Calculated properties

With PBEsol, we obtain for the (001) surface of scheelite SrWO4 (space group I41/a) (5.9 Å film) an electron affinity of 2.61 eV. With PBEsol, we obtain for a (010) slab of monoclinic NaOH (space group P2₁/m, No. 11) (10.1 Å film) an electron affinity of 1.42 eV. With LDA, we obtain for a sheet of GeSb2Se4 (space group R3m) (1 layer) (remark: doubtful) an electron affinity of 4.79 eV. Calculations on a (11-20) slab of BiAgAsI (space group R3m, No. 160) (10.4 Å film) with PBEsol (remark: doubtful: the cells may differ in a second way, such as a distortion that only some of them made, so their differences needn't come from the stated change) yield an electron affinity of 4.43 eV. With WC, we obtain for the (010) surface of BaAg2SnS4 (space group I222) (10.7 Å film) an electron affinity of 4.26 eV. With HSE06@PBE, we obtain for a (11-20) slab of Al₂O₃ (space group R-3, No. 148) (9.7 Å film) an electron affinity of 3.28 eV. Experiment gives Al2O3 (phase not stated) an electron affinity of 1.92 eV. Calculations on a 2D slab of Ge₂SSe (space group Pmc2₁, No. 26) (1 layer) with SCAN yield an electron affinity of 3.31 eV. Calculations on a 2D slab of MoSTe (space group Cm, No. 8) (2 layers) with HSE06@PBE (remark: doubtful) yield an electron affinity of 3.21 eV. Calculations on a (100)-oriented film of Al₂GaAs₃ (about 10 Å thick ({110} on the underlying cubic axes), with P for the outermost As) with PBEsol yield an electron affinity of 4.56 eV. Calculations on a (11-20) slab of InCsO₂ (space group P6₃/mmc, No. 194) (5.1 Å film) with LAK yield an electron affinity of 1.92 eV. With PBEsol+D3, we obtain for a (110) slab of zinc-blende AlAs (4.1 Å film) an electron affinity of 3.68 eV. Measurements on AlAs (zincblende, F-43m) find an electron affinity of 3.5 eV (298 K). Calculations on a (101)-oriented film of Ga₂ZnS₄ (about 9 Å thick (on the ordered crystal's own axes), with Te for the outermost S) with LDA yield an electron affinity of 4.20 eV.